First-principles data

Crystal & Space group & System & Theory & Electron mobility averaged over all directions at 300 K [cm² V⁻¹ s⁻¹] & Direction-averaged hole drift mobility at 300 K [cm² V⁻¹ s⁻¹] \\
\hline
PtTiSi & F-43m, cubic & pressurized to 6 GPa & PBEsol on HSE06 bands with spin–orbit coupling & 281.9 & 68.01 \\